Simulation summary

Compound & Space group & Case & Theory & Remark & ²⁹Si isotropic hyperfine coupling constant [MHz] & ²⁹Si anisotropic hyperfine parameter b (with A∥ = a + 2b) [MHz] \\
\hline
4H-SiC & - & interstitial H next to vanadium substituting for Si, 4H polytype, charge +1, spin 1/2, on the quasi-cubic site of Si, about C1 symmetry, nucleus: Si with 4 C at 1.85 to 1.95 Å and 1 V at 2.62 Å, 2.62 Å from the atom with the most spin & PBEsol on HSE06 geometries & the isotropic part lacks core polarization & -40.5 & -1.18 \\
diamond cubic Si & Fd-3m & In on Si's site next to interstitial Cr, charge +1, spin 2, about Cs symmetry, nucleus: Si with 4 Si at 2.32 to 2.42 Å and 1 Cr at 2.52 Å, 2.52 Å from the atom with the most spin, mean of 2 alike & DD-PBE0 on HSE06 geometries & the isotropic part lacks core polarization & 7.04 & 1.12 \\